Simulation summary

MgAg2GeSe4 in Ama2 by MS1 -> hole mass (harmonic mean over directions) 0.259 m_e, median energy of the optical transitions 4.346 eV
tetragonal RuBaPF in P4/nmm, tetragonal by HSE06 (remark: doubtful: it includes the strain energy of another functional's geometry) -> formation energy -2.20 eV per atom
tetragonal NiCuCo4Ti2 in P4/mmm, tetragonal, under 10 GPa by r²SCAN (remark: doubtful) -> volume 11.1 Å³ per atom
tetragonal CdCuAgSiTe4 in I-4, tetragonal, biaxially strained by +0.8% in the (001) plane by PBEsol -> volume 29.1 Å³ per atom
monoclinic AlGaN2 in Cm, monoclinic, under biaxial strain of -2.4% in the (001) plane, other dimensions fixed by r²SCAN -> calculated smallest direct gap 3.794 eV
cubic Li9NTe3 in Pm-3m, cubic by PET-MAD-S 1.6 (machine-learned potential) -> shear modulus (Hill average) 26.20 GPa, Young's modulus (Hill average) 62.28 GPa, elastic constant C11 63.14 GPa, elastic constant C12 18.41 GPa, elastic constant C44 29.12 GPa, Poisson's ratio (Hill average) 0.189
tetragonal Al2CoRh in P4/mmm, tetragonal, P4/mmm ordering, 67% unlike pairs by r²SCAN (remark: doubtful: it includes the strain energy of another functional's geometry) -> energy relative to the Fm-3m order -15.34 meV/atom
tetragonal SnHgCuAgTe4 in I-4, tetragonal, uniaxially strained by -1.5% along [100] by BEEF-vdW -> calculated band gap 0.00 eV
In4Al2P5As in P3m1 by r²SCAN -> mean electron effective mass 0.11 electron masses
Ga3AlN3P in Ima2 by PBEsol -> volume 13.2 Å³ per atom
monoclinic TiZrSr2O6 in C2/m, monoclinic by HSE06 -> calculated band gap 4.20 eV
tetragonal SnAuCo2 in P4/mmm, tetragonal, biaxially strained by -1% in the (100) plane by PET-OMat-S (machine-learned potential) -> volume 14.5 Å³ per atom
rhombohedral Mn2HgMgTe4 in R3m, rhombohedral by MACE-MPA-0+D3(BJ) (machine-learned potential) (remark: not the ground state) -> shear modulus (Hill average) 11.54 GPa, Young's modulus (Hill average) 31.53 GPa, elastic constant C11 60.35 GPa, elastic constant C12 32.86 GPa, elastic constant C13 26.36 GPa, elastic constant C33 62.50 GPa
Hf6Al2PN in C2/m, on the lattice of Ti6Al2PN by HSE06 -> density of states within about 0.2 eV of the Fermi level 0.352 states/eV per atom
rhombohedral Si4SO7 in R3, rhombohedral by MACE-MPA-0 (machine-learned potential) -> lowest optical phonon at the zone centre (negative if imaginary) -108.1 cm⁻¹
Ag2SnS2Te in Cmc21, +0.5% uniaxial strain along [100] by r²SCAN -> volume 27.3 Å³ per atom